DFT-r2SCAN run on rhombohedral Sc4RuCu2Ga (R-3m) finished: formation energy = -0.51 eV per atom